Within PET-OMAD-S (machine-learned potential), PdLi2H4 in I4/mmm, no. 139 is found to have a volume per atom of 9 Å³/atom. Within MACE-MPA-0 (machine-learned potential), Ni2LuB2C in I4/mmm, no. 139 (+0.75% axial strain in the [110] direction) is found to have a strain energy of 0.521 meV per atom and an axial stress under uniaxial loading (tensile positive) of 2.091 GPa. BiVSe4 in P21/m (started as P21) was studied in DFT (PBEsol) (remark: doubtful), where its b-axis lattice constant equals 9.899 Å. NiPt3GeSi3 in Pm, no. 6 (+3% axial strain in the [001] direction) was studied in r²SCAN+rVV10, where its near-Fermi-level density of states (DOS, window half-width ≈ 0.2 eV) equals 0.298 states/eV per atom. Within TPSS, CrInO3 in Pna21, no. 33 (ferromagnetically ordered) is found to have a magnetic moment of 0.6 Bohr magnetons per atom. sulphohalite (Na6S2O8FCl) was studied in hybrid DFT (HSE06), where its calculated VBM–CBM gap equals 6.7 eV. Within MACE-MPA-0 (machine-learned potential), alpha-BiI (C2/m configuration 2 prior to optimization) (remark: doubtful: it includes the strain energy of another functional's geometry) is found to have a ΔHf of -0.4 eV atom⁻¹. Within PET-OMAD-S (machine-learned potential), ordered In0.25Ga0.25Al0.5P in R3m, no. 160 ((0001) biaxial strain, ε = -1%) is found to have a volume per atom of 21 Å³/atom.